Calculated properties

r2SCAN+U predicts that BiFeSc$_{2}$O$_{6}$ in R3 has a calculated band gap of 2.2 eV.
r²SCAN gives GaPO$_{2}$S$_{2}$ in C2 an elastic constant (C46) of -0.6 GPa.
r2SCAN+rVV10 gives C15H19NO3S in P-1 a field gradient Vzz (N) of -10.1 ×10²¹ V/m², a field gradient's asymmetry (N) of 0.32, a quadrupole coupling size (N) of 4.99 MHz, a highest NQR line (N) of 4.14 MHz, a field gradient Vzz (S) of -26.4 ×10²¹ V/m² and a field gradient's asymmetry (S) of 0.61.
r2SCAN+U predicts that Mg2CoO4 in Fd-3m has an electron effective mass of 6.20 electron masses.
r2SCAN+U gives NaLi$_{2}$Fe(CO$_{3}$)(PO$_{4}$) in P2$_{1}$ a mean Bader basin volume (Na) of 8.2 Å³, a mean Bader basin volume (Li) of 3.4 Å³, a mean Bader basin volume (Fe) of 10.1 Å³, a mean Bader basin volume (C) of 3.4 Å³, a mean Bader basin volume (P) of 2.8 Å³ and a mean Bader basin volume (O) of 15.4 Å³.
r²SCAN gives Zr$_{4}$PtAu in P4/mcc a states at the Fermi level per eV per atom of its element (Zr 4d) of 1.11, a states at the Fermi level per eV per atom of its element (Pt 5d) of 0.15 and a states at the Fermi level per eV per atom of its element (Au 5d) of 0.10.
r²SCAN predicts that KLiZrS$_{3}$ in P2$_{1}$/m has a volume of 23 Å³ per atom.
r²SCAN gives BaAgAl$_{2}$ in R$\bar{3}$m an electrons per atom (filled shells, Ba 5p) of 6.0, a band centre from the Fermi level (filled shells, Ba 5p) of -14.00 eV, an electrons per atom (filled shells, Ag 4d) of 9.7, a band centre from the Fermi level (filled shells, Ag 4d) of -5.71 eV, an electrons per atom (filled shells, Al 3p) of 2.6 and a band centre from the Fermi level (filled shells, Al 3p) of -2.53 eV.
r2SCAN+U predicts that Fe$_{2}$PaWO$_{8}$ in I$\bar{4}$m2 has an energy above hull of 217 meV/atom and a density of 7.44 g/cm³.
r²SCAN predicts that CaCuN in Cmcm has a nearest neighbours (Cu–N) of 1.88 Å and a nearest neighbours (Ca–N) of 2.41 Å.
r2SCAN+rVV10 predicts that NbVSe$_{5}$ in P2$_{1}$/m has a mean Bader charge (Nb) of 1.65 e, a mean Bader charge (V) of 1.39 e and a mean Bader charge (Se) of -0.61 e.
r²SCAN gives ThVO$_{4}$Br in C2/m a volume of 18 Å³ per atom.